Computed values

crystal; case; theory; remark; number of contacts per unit area between film Ga and electrode Pt atoms [per nm²]; minimum d(Ga–Pt) across the interface (film Ga, electrode Pt) [angstrom]; ⟨d⟩ of Ga(film)–Pt(electrode) contacts [angstrom]
parallel-plate capacitor of wurtzite-type GaN(0001) with both Pt(111) plates grounded; 8 cation planes thick, fcc Pt strained to fit the film, abrupt single-domain model, at the interface that the polarization points toward; r2SCAN+rVV10; not checked against measurements; 19.0; 2.47; 2.65